Calculated properties

According to r2SCAN+rVV10, an O atom (in a molecule with no bond to the surface; bonded to S; accepting an H bond from O; one of 2 alike) of intact adsorbed MeSO3H on Si(100)-(2×1), with one OH and one H on each dimer, and every OH on the same side of the row (coverage 0.85 per nm²) (remark: the surface is metastable, as it has a lower form; at best metastable, as a reacted form is lower) has a bond length d(O-S) of 1.44 Å, an accepted H-bond length (H···acceptor, O donor) of 1.86 Å and a vertical distance above the highest heavy atom of the adsorbate-free surface of 2.4 Å.